Calculated properties

## Sr2AlIn in Cm
PET-OMat-S (machine-learned potential) results
remark: doubtful: the cell and its end members may not have kept one structure
energy of mixing from SrAl and SrIn in the R-3m structure: 32.74 meV/atom

## Sr4Al3In in Pm
PET-OMat-S (machine-learned potential) results
remark: doubtful: the cell and its end members may not have kept one structure
energy of mixing from SrAl and SrIn in the R-3m structure: 16.49 meV/atom